SnGeSe2, freestanding sheet by GGA-PBEsol -> mixing energy relative to isostructural GeSe and SnSe sheets 10.77 meV per atom